Simulation summary

crystal & space group & case & method & remark & result \\
\hline
ScPd$_2$Ag & P4/mmm, tetragonal & - & DFT (LDA) & - & ΔE$_f$ -0.74 eV/atom \\
NiB4 & R-3m & - & SG4 & - & density of states within about 0.2 eV of the Fermi energy 0.171 states/eV per atom; G$_H$ 165.5 GPa; Young's modulus (Voigt–Reuss–Hill average) 411.0 GPa; second-order elastic constant C$_{11}$ 408.7 GPa; second-order elastic constant C$_{12}$ 140.0 GPa; second-order elastic constant C$_{13}$ 192.2 GPa \\
HfTaSi$_2$C$_4$ & P3m1, trigonal & - & DFT-HSE06 & - & density of states within about 0.2 eV of the Fermi energy 0.334 states/eV per atom; G$_H$ 65.92 GPa; Young's modulus (Voigt–Reuss–Hill average) 177.9 GPa; second-order elastic constant C$_{11}$ 331.7 GPa; second-order elastic constant C$_{12}$ 123.1 GPa; second-order elastic constant C$_{13}$ 120.3 GPa \\
TaRh$_2$B$_4$ & Immm, orthorhombic & -1.5% uniaxial strain along [001] & SOGGA11 & - & calculated band gap E$_g$ 0.00 eV \\
GaAl2BN4 & I-42m & at 6 GPa & HSE06+BSE & - & index of refraction n at a wavelength of 589 nm accounting for electron-hole attraction 2.278 \\
Fe3PbSb2 & P-6m2 & - & AM05 & - & magnetization M 1.27 μB/atom \\
La2AgC & R-3m & - & DFT-PBEsol & - & compression modulus 56 GPa \\
ScZrRu$_2$ & P4/mmm, tetragonal & - & DFT-PBEsol & - & density of states within about 0.2 eV of the Fermi energy 0.380 states/eV per atom; ⟨v$_F$⟩ 6.850 10⁵ m/s; G$_H$ 82.01 GPa; Young's modulus (Voigt–Reuss–Hill average) 213.3 GPa; second-order elastic constant C$_{11}$ 335.8 GPa; second-order elastic constant C$_{12}$ 103.9 GPa \\
Au$_3$TaS$_3$Te & R3m, rhombohedral & - & BEEF-vdW & - & average volume per atom 28.5 Å³/atom \\
RhCu2Ag2 & C2/m & - & MACE-MPA-0 (machine-learned potential) & - & compression modulus 118 GPa \\
LaO2 & C2/m & - & DFT-PBEsol & without LO-TO splitting & highest optical phonon frequency at Γ 864 cm⁻¹ \\
Ag$_2$Al$_2$SeS$_3$ & C2, monoclinic & - & DFT-PBEsol & - & average volume per atom 21.5 Å³/atom \\
Cd$_3$In$_3$P$_3$Se$_2$S & Cm, monoclinic & at 1 GPa & DD-r2SCANH & - & calculated band gap E$_g$ 1.76 eV \\
Ti$_3$W$_5$ & Cmmm, orthorhombic & - & PET-OMat-S (machine-learned potential) & without LO-TO splitting & highest optical phonon frequency at Γ 266 cm⁻¹ \\
Li2CdSiS3Te & Cm & - & DD-RSH-CAM+SOC & - & calculated band gap E$_g$ 3.13 eV \\
Hg2TiSe2S2 & Fmm2 & - & HISS & - & calculated band gap E$_g$ 1.90 eV \\